Calculated properties

Calculations on Th3HgC [Pm-3m] with r²SCAN yield a states at the Fermi level of 0.67 per eV per atom.
Calculations on cubic W-Fe-Pt compound WFe4Pt [F-43m] with r²SCAN yield a states at the Fermi level of 0.70 per eV per atom.